compound  symmetry  case  theory  remark  Seebeck coefficient at 900 K and a carrier concentration of 1e+18 cm⁻³ [μV/K]  Seebeck coefficient at 900 K and a carrier concentration of 1e+19 cm⁻³ [μV/K]  Seebeck coefficient at 900 K and a carrier concentration of 1e+20 cm⁻³ [μV/K]  Seebeck coefficient at 900 K and a carrier concentration of 1e+21 cm⁻³ [μV/K]
cubic Mg₂OsH₆  Fm-3m  free carriers (electrons)  HSE06+SOC  -  -759  -561  -364  -181
SrGa2O(BO3)2  R32  holes  HSE06+SOC  The holes are so heavy that they may hop rather than move in bands, which the calculation assumes  855  657  458  257
monoclinic Ba₃SrCa₂Te₆  C2/m  free carriers (electrons)  r2SCAN+SOC  -  -630  -432  -239  -82
CaMgZnF6  P-31c  holes  HSE06+SOC  The holes are so heavy that they may hop rather than move in bands, which the calculation assumes  897  699  501  301
HT-TiPtGe  -  free carriers (electrons)  r2SCAN+SOC  The undoped crystal's own electrons and holes change the coefficient by 10 μV/K or more up to 10²⁰ per cm³ at 300 K, up to 10²¹ at 600 K and up to 10²¹ at 900 K, and the second set's often at heavier doping and lower temperature too. Those values, of which some even have their sign reversed, hang on the overlap, and on giving electrons and holes the same relaxation time. HSE06 gives these bands no gap  12  11  5  -39
ScIrSi  Pnma  electrons  r2SCAN+SOC  The undoped crystal's own electrons and holes change the coefficient by 10 μV/K or more up to 10²¹ per cm³ at 300 K, up to 10²¹ at 600 K and up to 10²¹ at 900 K, and the second set's often at heavier doping and lower temperature too. Those values hang on the overlap, and on giving electrons and holes the same relaxation time. HSE06 gives these bands no gap  -11  -12  -12  -20
cubic double perovskite Sr₂MgWO₆  -  free carriers (electrons)  HSE06+SOC  -  -808  -609  -411  -212
Ba2BiTaO6  C2/m  holes  r2SCAN+SOC  -  660  463  271  115